1. bixbyite indium oxide, (Mg_{In} + v_{In}) complex, charge 0, spin 1, on the In site with 6 O at a mean 2.18 Å and the In site with 6 O at a mean 2.19 Å, about C1 symmetry, nucleus: In with 5 O at 2.09 to 2.16 Å, 2.97 Å from the atom with the most spin: HSE indium-115 quadrupole coupling constant eQV_zz/h 324 MHz, quadrupolar asymmetry parameter η_Q 0.27, Voronoi atomic spin population ρ 0.001 electrons, integrated s spin density inside the atomic PAW sphere -0.001 electrons, atomic d spin population ρ_d (PAW sphere) 0.001 electrons
2. gaseous chlorodiethylaluminium (AlEt2Cl), Al atom (bonded to 2 C and Cl), isolated-molecule calculation: r2SCAN on r2SCAN+rVV10 geometries Bader charge on Al in the ground state 2.24 e, final-state partial charge on Al from Bader analysis, including the charge of the core hole 2.24 e
3. clean Cu(110) surface, reaction BuSH → SH* + C4H9* (BuSH = butanethiol), simulation cell cross-section 1.08 nm²: r2SCAN+rVV10 d_TS(C–S) of the bond cleaved in the reaction 2.39 Å, lower bound on the imaginary frequency along the reaction coordinate at the transition state 387 cm^-1
4. gas-phase ligand-exchange reaction Ga(CH3)3 + BH3 → GaH(CH3)2 + BH2CH3: ωB97X-D3(BJ) distance between the Ga and C atoms of the reacting bond in the first reactant 1.97 Å, Mayer's bond order for the reacting gallium-carbon bond in the first-listed reactant 1.03, first reactant's Hirshfeld charge on gallium 0.52 e, second reactant's reacting B–H bond length 1.20 Å, Mayer bond order in reactant 2 of the B–H bond involved in the reaction 0.98, Hirshfeld charge of the boron atom in the second reactant 0.18 e